crystal & space group & system & theory & remark & result \\
\hline
trigonal Hf2Se6Ti & P-3m1 & (11-20)-plane biaxial strain: +1.6% & r²SCAN+D3(BJ) & doubtful: the gap is so narrow that the bands may be crossed or inverted & computed direct gap Eg,dir 0.247 eV \\
monoclinic As2Ta & C2/m & (010)-plane biaxial strain: +1.6% & PET-OMAD-S+D3(BJ) (machine-learned potential) & - & V/N 17 Å3/atom \\
monoclinic B3Cd4O10Sb & Cm & (010)-plane biaxial strain: -3% & MACE-MPA-0 (machine-learned potential) & - & V/N 12 Å3/atom \\
Hf2Ta3NbC6 & Cm & - & MACE-MPA-0 (machine-learned potential) & - & bulk modulus B 333 GPa \\
cubic FeTe & Fm-3m & - & rSCAN & not the ground state; doubtful: it includes the strain energy of another functional's geometry & E_form 0.4 eV per atom \\
orthorhombic PtSi & Pnma & (001)-plane biaxial strain: -1.5% & DFT-PBEsol & - & distance from silicon to the furthest atom in its first coordination sphere 2.811 Å; strain perpendicular to the (001) plane 1.515 % \\
orthorhombic As5B3In2 & Fmm2 & under 0.5 GPa pressure & rev-vdW-DF2 & - & V/N 21 Å3/atom \\
trigonal GeMg4O8Si & P3m1 & - & rigid-ion Morse (force field) & - & elastic stiffness c44 59.35 GPa; VRH Poisson's ratio 0.304; polycrystalline P-wave velocity 7.094 km/s; isotropic aggregate VS 3.762 km/s; ΘD (elastic) 561.3 K \\
antifluorite Mg2Sn & - & under 2 GPa pressure & DFT-PBEsol & - & DOS within ~0.2 eV of EF 0.072 states/eV per atom \\
monoclinic Au3SbSn & P2/m & - & DFT-PBE & - & DOS within ~0.2 eV of EF 0.333 states/eV per atom \\
trigonal ClSbSr2 & P3m1 & - & DFT-PBEsol & - & crystal density 3.582 g/cc; average nearest-neighbour interatomic distance 3.029 Å; a 4.803 Å; unit cell dimension c 7.715 Å; Sr-site bond distance averaged over the first neighbor shell 3.175 Å \\
monoclinic MoReS8W2 & Pm & - & rev-vdW-DF2 & - & DOS within ~0.4 eV of EF 0.312 states/eV per atom \\